Calculated properties

1. θ-Al₂O₃ (space group C2/m), Mg dopant on an Al site next to a Mg dopant on an Al site, charge +1, spin 3/2, on the Al site with 4 O at a mean 1.77 Å and the Al site with 6 O at a mean 1.93 Å, about C1 symmetry, nucleus: O with 2 Al at 1.82 to 1.92 Å and 1 Mg at 1.93 Å, 2.97 Å from the atom with the most spin: HSE isotropic part of the ¹⁷O hyperfine tensor -21.2 MHz, ¹⁷O anisotropic HFCC A_aniso (A∥ = A_iso + 2A_aniso) -33.4 MHz, ¹⁷O quadrupole coupling constant -9.79 MHz, quadrupolar asymmetry parameter η_Q 0.36, Voronoi atomic spin population ρ 0.626 electrons, PAW-sphere s spin population of the atom 0.012 electrons
2. MgO (space group Fm3̄m), Ti dopant on a Mg site, charge +1, spin 1/2, about D4h symmetry, nucleus: O with 1 Ti at 2.01 Å and 5 Mg at 2.14 to 2.21 Å, 2.01 Å from the atom with the most spin, mean of 2 alike: PBEsol on HSE06 geometries isotropic part of the ¹⁷O hyperfine tensor 1.70 MHz, ¹⁷O anisotropic HFCC A_aniso (A∥ = A_iso + 2A_aniso) -0.48 MHz, ¹⁷O quadrupole coupling constant -0.08 MHz, Voronoi atomic spin population ρ -0.006 electrons
3. wurtzite ZnO (space group P63mc), Ag on Zn's site next to Li on Zn's site, charge 0, spin 1, about Cs symmetry, nucleus: O with 3 Zn at 2.01 to 2.02 Å and 1 Ag at 2.10 Å, 2.1 Å from the atom with the most spin: PBEsol on HSE06 geometries isotropic part of the ¹⁷O hyperfine tensor -11.7 MHz, ¹⁷O anisotropic HFCC A_aniso (A∥ = A_iso + 2A_aniso) -15.7 MHz, ¹⁷O quadrupole coupling constant -3.09 MHz, Voronoi atomic spin population ρ 0.245 electrons
4. zircon-type HfSiO₄, vanadium dopant on a Hf site, charge -2, spin 3/2, about C2v symmetry, nucleus: O with 1 Si at 1.60 Å, 1 Hf at 2.16 Å and 1 V at 2.22 Å, 2.22 Å from the atom with the most spin, mean of 2 alike: r²SCAN on HSE06 geometries (remark: in a test radical the isotropic part was over 25% off the all-electron value) isotropic part of the ¹⁷O hyperfine tensor -7.70 MHz, ¹⁷O anisotropic HFCC A_aniso (A∥ = A_iso + 2A_aniso) -0.63 MHz
5. m-HfO₂, Sc dopant on a Hf site, charge +1, spin 1, about C1 symmetry, nucleus: O with 3 Hf at 2.04 to 2.14 Å, 2.71 Å from the atom with the most spin: r²SCAN on HSE06 geometries (remark: a lower, rearranged state exists; in a test radical the isotropic part was over 25% off the all-electron value) isotropic part of the ¹⁷O hyperfine tensor -4.45 MHz, ¹⁷O anisotropic HFCC A_aniso (A∥ = A_iso + 2A_aniso) -4.46 MHz
6. ordered Hf₀.₅Zr₀.₅O₂ (space group Pc), Al dopant on a Zr site next to a Si dopant on a Hf site, polar orthorhombic phase, Hf and Zr in alternate (001) planes, charge 0, spin 1/2, about C1 symmetry, nucleus: O with 1 Si at 1.86 Å, 1 Hf at 2.10 Å and 1 Zr at 2.25 Å, 2.23 Å from the atom with the most spin: PBEsol on HSE06 geometries (remark: a lower, rearranged state exists) isotropic part of the ¹⁷O hyperfine tensor -35.9 MHz, ¹⁷O anisotropic HFCC A_aniso (A∥ = A_iso + 2A_aniso) -44.6 MHz, ¹⁷O quadrupole coupling constant -3.24 MHz, Voronoi atomic spin population ρ 0.280 electrons
7. tetragonal rutile SnO₂, Zn dopant on a Sn site, charge +1, spin 3/2, about Cs symmetry, nucleus: O with 2 Sn at 2.15 to 2.16 Å and 1 Zn at 2.36 Å, with the most spin, mean of 2 alike: HSE (remark: a lower, rearranged state exists) isotropic part of the ¹⁷O hyperfine tensor -16.5 MHz, ¹⁷O anisotropic HFCC A_aniso (A∥ = A_iso + 2A_aniso) -44.9 MHz, ¹⁷O quadrupole coupling constant -14.3 MHz, quadrupolar asymmetry parameter η_Q 0.39, Voronoi atomic spin population ρ 0.932 electrons, PAW-sphere s spin population of the atom 0.013 electrons
8. beta-Ga2O3 (space group C2/m), In on Ga's site next to Mg on Ga's site, charge 0, spin 1/2, on the Ga site with 6 O at a mean 2.00 Å and the Ga site with 6 O at a mean 2.00 Å, about C1 symmetry, nucleus: O with 3 Ga at 1.85 to 1.93 Å, 2.75 Å from the atom with the most spin: PBEsol on HSE06 geometries isotropic part of the ¹⁷O hyperfine tensor -3.72 MHz, ¹⁷O anisotropic HFCC A_aniso (A∥ = A_iso + 2A_aniso) -9.07 MHz, ¹⁷O quadrupole coupling constant 5.91 MHz, Voronoi atomic spin population ρ 0.056 electrons
9. rutile TiO₂ (space group P4₂/mnm), Pd dopant on a Ti site, charge +2, spin 1, about Cs symmetry, nucleus: O with 1 Pd at 1.95 Å and 2 Ti at 1.95 to 1.97 Å, 2.97 Å from the atom with the most spin, mean of 2 alike: HSE (remark: a lower, rearranged state exists) isotropic part of the ¹⁷O hyperfine tensor 1.43 MHz, ¹⁷O anisotropic HFCC A_aniso (A∥ = A_iso + 2A_aniso) 2.27 MHz, ¹⁷O quadrupole coupling constant -7.74 MHz, quadrupolar asymmetry parameter η_Q 0.43, Voronoi atomic spin population ρ -0.005 electrons, spin-up minus spin-down p occupation in the atom's PAW sphere -0.005 electrons
10. low quartz (SiO₂), Al dopant on a Si site next to an interstitial Na atom, charge -1, spin 1/2, about C1 symmetry, nucleus: O with 2 Si at 1.59 to 1.71 Å, 1.71 Å from the atom with the most spin: DD-PBE0 on HSE06 geometries (remark: this charge is never the stable one) isotropic part of the ¹⁷O hyperfine tensor -149 MHz, ¹⁷O anisotropic HFCC A_aniso (A∥ = A_iso + 2A_aniso) -15.1 MHz, ¹⁷O quadrupole coupling constant -4.39 MHz, Voronoi atomic spin population ρ 0.117 electrons
11. monoclinic ZrO₂ (space group P2₁/c), C dopant on an O site next to a Ti dopant on a Zr site, charge +1, spin 1/2, on the O site with 3 Zr at a mean 2.09 Å, about C1 symmetry, nucleus: O with 2 Zr at 2.01 to 2.03 Å and 1 Ti at 2.28 Å, 2.61 Å from the atom with the most spin: HSE (remark: this charge is never the stable one) isotropic part of the ¹⁷O hyperfine tensor -9.97 MHz, ¹⁷O anisotropic HFCC A_aniso (A∥ = A_iso + 2A_aniso) -4.85 MHz, ¹⁷O quadrupole coupling constant -0.51 MHz, quadrupolar asymmetry parameter η_Q 0.86, Voronoi atomic spin population ρ 0.035 electrons, PAW-sphere s spin population of the atom 0.001 electrons
12. argutite (GeO₂), Cd dopant on a Ge site, charge -1, spin 1/2, about D2h symmetry, nucleus: O with 2 Ge at 1.79 Å and 1 Cd at 2.11 Å, 2.11 Å from the atom with the most spin, mean of 2 alike: DD-PBE0 on HSE06 geometries isotropic part of the ¹⁷O hyperfine tensor 8.43 MHz, ¹⁷O anisotropic HFCC A_aniso (A∥ = A_iso + 2A_aniso) -0.08 MHz, Voronoi atomic spin population ρ -0.005 electrons